Computed values

optB88-vdW//r2SCAN+rVV10 predicts that the reaction [C6H6N]* + Hf(NMe2)4 → NMe2* + [C6H6N]Hf(NMe2)3 (Hf(NMe2)4 = tetrakis(dimethylamido)hafnium) at a full inhibitor layer of aniline (bound by aniline + OH* → C6H6N* + H2O; 4.6 per nm²) on (-111) facet of monoclinic HfO2 bearing 2.3 terminal and 2.3 bridging hydroxyl (OH) groups per square nanometer (lateral cell area: 1.31 nm²) (remark: not checked against measurements; from a constrained structure, not a true saddle) has a transition-state energy relative to the separated reactants of 7.04 eV and an activation barrier from the adsorbed state of 7.90 eV.